{"compound": "CoAl2", "space_group": "P4/mmm, no. 123", "system": "neutral native Co interstitial (Co(i)), 24-atom cell, Al-rich", "method": "DFT-LDA", "formation energy [eV]": 0.44}
{"compound": "Hf5In", "space_group": "P4/mmm, no. 123", "system": "neutral interstitial He atom (He(i)), 24-atom cell, In-rich", "method": "vdW-DF3-opt2", "remark": "doubtful: it includes the strain energy of another functional's geometry", "formation energy [eV]": 2.34}
{"compound": "Hf2PdNi3Al2", "space_group": "P-4m2, no. 115", "system": "neutral antisite Pd on the Ni sublattice (Pd(Ni)) (site 1 of 3), 32-atom cell, from the pure elements", "method": "PET-OMat-S (machine-learned potential)", "formation energy [eV]": -0.15}
{"compound": "Ta4CN", "space_group": "C2/m, no. 12", "system": "neutral C vacancy (V(C)), 36-atom cell, from the pure elements", "method": "r2SCAN meta-GGA", "formation energy [eV]": 2.59}